[PBE] orthorhombic Co10LaNd (No. 47): longest La bond length in the first coordination shell = 3.210 angstrom
[PBEsol] LaCN2Cl (P21/m), +4.5% biaxial strain in the (001) plane: longest La bond length in the first coordination shell = 2.729 angstrom, relative change in the (001) interplanar spacing = -3.376 %
[PBE] orthorhombic lanthanum cobaltite (No. 74): longest La bond length in the first coordination shell = 2.516 angstrom
[PBEsol] orthorhombic Zn2NiLa (No. 65), +1.2% strain applied along the [010] axis: longest La bond length in the first coordination shell = 3.409 angstrom, mean transverse normal strain = -0.493 %
[PBEsol] triclinic LaYSiGeO7 (No. 1), biaxial ε_∥ = +3.6%, (010) plane: longest La bond length in the first coordination shell = 2.567 angstrom, relative change in the (010) interplanar spacing = -3.460 %
[PBE] orthorhombic lanthanum scandate (No. 62), biaxial ε_∥ = +2.4%, (001) plane: longest La bond length in the first coordination shell = 2.965 angstrom, relative change in the (001) interplanar spacing = -1.907 %
[PBEsol] FeB-type LaSi (Pnma), at 2 GPa: longest La bond length in the first coordination shell = 3.235 angstrom, change in cell volume = -2.567 %
[PBEsol] orthorhombic Zn4LaCe (No. 44), biaxial ε_∥ = -1.5%, (001) plane: longest La bond length in the first coordination shell = 3.930 angstrom, relative change in the (001) interplanar spacing = 2.346 %
[PBEsol] orthorhombic TaLaBa2O6 (No. 25): longest La bond length in the first coordination shell = 2.429 angstrom
[PBEsol] LaY3O6 (Cm), +0.8% uniaxial strain along [001]: longest La bond length in the first coordination shell = 2.779 angstrom, mean transverse normal strain = -0.331 %
[PBEsol] LaGaO3 (Imma), +0.75% biaxial strain in the (010) plane: longest La bond length in the first coordination shell = 2.500 angstrom, relative change in the (010) interplanar spacing = -0.685 %
[PBE] orthorhombic Al3LuLa2O9 (No. 65), 5 GPa: longest La bond length in the first coordination shell = 2.760 angstrom, change in cell volume = -2.388 %